{"formula": "Ba-Mg-Hg compound BaMg4Hg5", "sg": "R-3m", "xc": "r2SCAN+rVV10, from the optical spectrum", "Drude plasma frequency [eV]": 4.94}